DFT results

compound; space group; system; functional; average surface energy of the two slab faces [J m-2]; mean tensile surface stress τ (in-plane average) [N/m]
Ir6Sn5B2; P-62m; (11-20) surface, ending in Sn over 2 Sn and, on the other side, ending in Sn2B2 over 4 Ir; r²SCAN; 1.21; 0.9
Dy2Au2In; #127; (110) face, top layer 2 In, then Dy and, on the other side, top layer Dy, then Au; r²SCAN; 1.29; 0.8
LaErS3; P21/m; (001) surface, ending in La over S and, on the other side, ending in S over Er; r²SCAN; 0.66; 0.7
InAlBi2; #122; (001) face, top layer 2 Bi, then InAl and, on the other side, top layer InAl, then 2 Bi; r2SCAN+rVV10; 0.70; 0.5
L12 VRh3; -; (100) face, top layer VRh, then 2 Rh and, on the other side, top layer 2 Rh, then VRh; r²SCAN; 2.83; 2.0
HoIrIn; #189; (0001) face, top layer Ir2In3, then Ho3Ir and, on the other side, top layer Ho3Ir, then Ir2In3; r²SCAN; 1.42; 0.8
Hf2PtAl3; #166; (01-12) face, top layer Hf, then PtAl and, on the other side, top layer 2 Al, then Hf; r²SCAN; 2.12; 2.3
HfTiP; P-62m; (0001) surface, ending in Hf3P over Ti3P2 and, on the other side, ending in Ti3P2 over Hf3P; r²SCAN; 2.21; 2.7